Calculated properties

a-HfO₂ slab with 6.7 surface OH per nm², reaction C4H9S* + H2O → BuSH + OH* at a full inhibitor layer of butanethiol (bound by BuSH + OH* → C4H9S* + H2O; 3.3 per nm²), surface cell area 1.19 nm² | r2SCAN+rVV10 (remark: this method missed its lab check on layers' densities and losses; from a constrained structure, not a true saddle; one patch of a glass that a learned potential made) | activation barrier (from the adsorbed state) 0.89 eV | transition-state energy (relative to the separated reactants) 0.17 eV
(110) surface of silicon with every outermost atom terminated by a single hydrogen atom, etch step Cl2(g) → Cl (on a further H) + Cl (on the site's own Si and its neighbour Si), with the surface's Si-Si (the named bond) and Si-H parted, which frees HCl (the first reaction of Cl2 near the Si-Si chain bond of (*Si)(*SiH)SiCl2; once the site has reacted with 1 HCl), cell area 1.25 nm² | RPBE//r2SCAN+rVV10 (remark: r2SCAN+rVV10 missed its lab check on barriers; another bond may react more easily) | activation barrier (from the adsorbed state) 0.57 eV | transition-state energy (relative to the separated reactants) 0.68 eV | reverse barrier 0.67 eV | overall barrier (largest rise from any state to a later one) 0.68 eV
(0001) surface of LaF₃, ligand transfer F* + AlCl(CH3)2 → Cl* + AlF(CH3)2, which hands Cl to a top La atom (originally bonded to 9 F), 1.33 nm² supercell | ωB97M-V//r2SCAN+rVV10 (remark: r2SCAN+rVV10 missed its lab check on barriers; a higher saddle may lie on the way; a lower path may exist; the saddle may be that of another motion) | activation barrier (from the adsorbed state) 0.48 eV | transition-state energy (relative to the separated reactants) -1.44 eV | reverse barrier (from the adsorbed products) 1.10 eV | overall barrier (largest rise from any state to a later one, desorption included) 2.11 eV
hydrogen-passivated (2×1) reconstruction of the germanium (001) surface, outside the reaction site, reaction Cl* + H* → HCl(g) (recombinative desorption; both atoms leave one Ge atom) with both atoms from the first of two neighbouring top atoms that aren't dimerised (GeH-Cl and SnH-H), 2.56 nm² supercell | rev-vdW-DF2//r2SCAN+rVV10 (remark: r2SCAN+rVV10 missed its lab check on barriers) | activation barrier 1.65 eV | reverse barrier (from the adsorbed products) 0.87 eV
a-SiO₂ slab with 4.1 surface OH per nm², reaction O-H* + MoOCl4 → O-MoCl4(OH)*, surface cell area 1.45 nm² | r2SCAN+rVV10 (remark: this method missed its lab check on barriers; one patch of a glass that a learned potential made; the slab has a lower form) | activation barrier (from the adsorbed state) 0.85 eV | transition-state energy (relative to the separated reactants) -0.11 eV
clean W(110) surface, reaction Hf(OiPr)4 → C12H27HfO4* + H* (by C-H scission; Hf(OiPr)4 = tetraisopropoxohafnium), surface cell area 1.48 nm² | r2SCAN+rVV10 (remark: this method missed its lab check on barriers) | activation barrier (from the adsorbed state) 0.65 eV | transition-state energy (relative to the separated reactants) -3.35 eV
Si₀.₅Ge₀.₅(100)-(2×1), with one Cl on each dimer atom, etch step (*Si)SiCl3 + HCl(g) → *SiH + SiCl4(g) (HCl breaking the last Si-Si back bond; once the site has reacted with 2 Cl2), 1.22 nm² supercell | HSE06-D3(BJ)//r2SCAN+rVV10 (remark: r2SCAN+rVV10 missed its lab check on barriers; a barrierless path may exist; a higher saddle may lie on the way; includes the strain of a crowded layer; one random arrangement of the alloy; other bonds change too; the saddle covers only a later part of the step) | activation barrier (from the start of the path) 1.07 eV | transition-state energy (relative to the separated reactants) -0.05 eV
Rh(111) clean surface, reaction TiCl3* → TiCl2* + Cl* (further dissociation; following TiCl4 → TiCl3* + Cl*; the grafted Ti is bonded to three Rh of the surface), 0.99 nm² supercell | RPBE//r2SCAN+rVV10 (remark: not checked against measurements; its electronic state is in doubt; r2SCAN+rVV10's magnetism here may be an artefact) | activation barrier 0.44 eV | reverse barrier -0.03 eV